First-principles data

At the r²SCAN+rVV10 level, SnLaF7 (space group Pmmn, orthorhombic) (metal: Al) shows a reduction potential vs. Al of 2.15 V and a first-step Al uptake capacity of 93 mAh/g.